LuCuIn in P-62m by DFT (r2SCAN) → mass density 9.81 g/cm^3, decomposition energy (negative if stable) 8 meV/atom, cohesive energy (E_coh) 3.98 eV atom⁻¹, DOS at the Fermi level 0.36 per eV per atom